Computed values

When a gold interstitial in Y$_3$Au$_3$Bi$_4$ (#220) (in the growth that favours it most) is calculated with r²SCAN+rVV10 with HSE06 band edges, the ΔH$_f$ (E$_F$ = E$_{VBM}$ + E$_g$/2) is 0.52 eV. We ran r²SCAN with HSE06 band edges on dysprosium at the copper position in CuGa$_2$AsSe$_2$ (#119) (in the growth that favours it most) (remark: further charges may be stable) and found that its ΔH$_f$ (E$_F$ = E$_{VBM}$ + E$_g$/2) is 2.21 eV.